When InGeS3 (P-31m) is calculated with HSE06+D3, the theoretical E_gap is 2.1 eV.

We ran DFT-r2SCAN on the (100) surface of LaAu6 (C2/c) (7.7 Å film) (remark: doubtful) and found that its density of states within about 0.2 eV of the Fermi energy is 0.265 states/eV per atom.

We ran DFT-PBEsol on the Mn3Au4(110) surface (I4/mmm) (11.7 Å film) (remark: not the ground state) and found that its density of states within about 0.2 eV of the Fermi energy is 0.625 states/eV per atom, its spin polarization near E_F is -42.55 % and its highest spin magnetic moment among all atomic sites is 4.059 μB.

We ran HSE12s on indium replacing palladium (In_Pd) in Hf3Pd3Zn2 (P6_3/mcm) (1 in 12) and found that its density of states within about 0.4 eV of the Fermi energy is 0.479 states/eV per atom.